Simulation summary

Q: What does HSE06 give for BeGaBO$_{4}$ [I$\bar{4}$, #82]?
A: The calculated least direct gap is 6.74 eV, the density is 4.17 g/cm³ and the energy above competing phases is 7 meV/atom.

When HgWO4 (C2/c) is measured, the density is 9.212 g/cm³ (monoclinic).
Q: What does HSE06 give for HgWO4 [C2/c]?
A: The calculated least direct gap is 4.20 eV, the density is 8.86 g/cm³ and the energy above competing phases is 9 meV/atom.